| crystal | space group | method | result |
|---|---|---|---|
| C14H10CuN2O8 | P-1 | r2SCAN+rVV10 | theoretical band gap 1.4 eV |
| MgAuF6 | R-3 | r2SCAN | mean spins with what they induce (Au) 1 μB |
| NaPuO3 | Pnma | r2SCAN | sizes of spin moments (with spin-orbit coupling, Pu) 2.56 μB; net spin moment (with spin-orbit coupling) 2.84 μB per formula unit |
| Hf2ON2 | P1 | r2SCAN shifted to the HSE06 gap | refractive index at long wavelengths 2.49; electronic permittivity 6.22; refractive index at 589 nm 2.60; birefringence at long wavelengths 0.025; birefringence at 589 nm 0.030; Abbe number 19 |
| CaCoIn5 | P4/mmm | r2SCAN | states at the Fermi level 0.35 per eV per atom |
| RbCu3Se2 | P-3m1 | r2SCAN+rVV10 | theoretical band gap 1.4 eV |
| YMgSb | I4/mmm | r2SCAN+rVV10 | reflectance (450 nm) 42 %; reflectance (550 nm) 38 %; reflectance (633 nm) 36 %; reflectance (650 nm) 36 % |
| SrAg2SiTe4 | I222 | r2SCAN+rVV10 | elastic constant (C44) 13.9 GPa; elastic constant (C55) 15.7 GPa; elastic constant (C66) 16.4 GPa |